RbSiHSe₃ in C2/m, monoclinic by r²SCAN + SOC => r2SCAN-calculated gap including spin-orbit effects 2.17 eV